Computed values

Crystal & Space group & Case & Method & Volumetric change [%] \\
\hline
2H-SiC & P63mc, No. 186 & under 10 GPa pressure & PBEsol & -4.058 \\